According to r²SCAN, TlGaTeSe (space group Ima2) has a hole mass (harmonic mean over directions) of 0.574 m_e, a highest zone-centre vibration of the computed cell of 254.4 cm⁻¹ and an energy of mixing from TlGaTe2 and TlGaSe2 in the I4/mcm structure of 13.23 meV/atom.
According to PBEsol, rhombohedral KNbS3 (space group R3m) (remark: doubtful: the gap is so narrow that the bands may be inverted) has a hole mass (harmonic mean over directions) of 0.636 m_e.
At the r²SCAN level, orthorhombic bismuth oxyiodide (space group Pnma) shows a hole mass (harmonic mean over directions) of 0.795 m_e and a highest zone-centre vibration of the computed cell of 506.8 cm⁻¹.
According to PBEsol, ScInGa2B4N8 (space group C2) (remark: doubtful) has a hole mass (harmonic mean over directions) of 1.364 m_e.